DFT results

reaction Ru(EtCp)* + O* → Ru* + cyclo[C(CH2CH3)(O)CHCHCHCH]* on Ru(10-15) by r2SCAN+rVV10//rev-vdW-DF2 (remark: this method puts whole depositions too far uphill) => reaction energy (each species adsorbed separately) 1.93 eV
buckled-dimer p(2×2) phase of the clean (100) face of silicon, reaction SnCl4 → SnCl3* + Cl*, lateral cell area: 1.18 nm² by rev-vdW-DF2//r2SCAN+rVV10 (remark: not checked against measurements) => reaction energy (from the separated reactants to the adsorbed products) -3.23 eV
hydrogenated amorphous silicon (a-Si:H) containing 10% hydrogen (H12Si108 supercell), reaction Si-H + H2O → Si-OH + H2 of one molecule with one Si-H bond, at one 1.49 Å bond picked as typical, with the attacked Si bonded to H at 1.49, H at 1.49, Si at 2.30 and Si at 2.30 Å, and the leaving H to 1 Si by r2SCAN+rVV10 (remark: this method missed its lab check on reaction energies; a learned potential made the glass; some cells of the glass have a lower form) => reaction energy (from the free gas and the empty glass, with the by-product removed to the gas, negative if favourable) -0.52 eV
otherwise hydrogen-terminated Ge(110) surface, reaction Br* + H* → HBr(g) (recombinative desorption) at two bonded surface atoms (Ge-Br and Ge-H), 1.36 nm² slab cell by rev-vdW-DF2//r2SCAN+rVV10 (remark: not checked against measurements) => reaction energy (to the separated products) 1.87 eV, reaction energy (to the adsorbed products, before desorption) 1.61 eV, desorption energy of the gaseous product 0.26 eV
the reaction Pt(cod)* → Pt(cyclo[CH2CH2CHCHCH2CHCHCH])* + H* on Si-terminated PtSi(011) (axes b < a < c), cod: 1,5-cyclooctadiene by optB88-vdW//rev-vdW-DF2 (remark: this method puts whole depositions too far uphill) => reaction energy (each species adsorbed separately) -0.61 eV
surface step Al(Me-amd)(CH3)2* → Al(CH3)2* + Me-amd* on the Al/Sc-terminated Al3Sc(111) surface, Me-amd: N,N'-dimethylacetamidinate by r2SCAN+rVV10//rev-vdW-DF2 (remark: this method puts whole depositions too far uphill) => reaction energy (each species adsorbed separately) -0.31 eV
Si0.5Ge0.5(100)-2×1 capped with one F per dimer atom, etch step (*Ge)2SiF2 + H(g) → (*Ge)SiHF2 + *Ge• (H• breaking the Si-Ge back bond, from the Si side; once the site has reacted with 1 F2), four-coordinate silicon site, initial bond distances 1.58 and 1.59 Å to fluorine, 2.37 and 2.37 Å to germanium, 1.22 nm² cell by r2SCAN+rVV10 (remark: not checked against measurements; its electronic state is in doubt; one random arrangement of the alloy) => reaction energy (from the separated reactants to the product) -1.47 eV, reaction energy (from the separated reactants to the product, at the best site found) -1.54 eV
splitting of BHOH* into co-products BH* and OH* on the (111) face of molybdenum by RPBE//rev-vdW-DF2 (remark: not checked against measurements) => reaction energy (each species adsorbed separately) -0.16 eV